First-principles data

- rhombohedral Cd2Zn5S7 (R3m, rhombohedral): hybrid DFT (HSE06) calculated energy gap 2.64 eV
- tetragonal Ti2Rh4Ni2B (I4/mmm, tetragonal), +1% uniaxial strain along [110]: hybrid DFT (HSE06) calculated energy gap 0.00 eV
- KCaTa2O6 (Cmmm): HSEsol calculated energy gap 0.00 eV
- hexagonal ZrO, at 20 GPa: DFT (r2SCAN) calculated energy gap 0.00 eV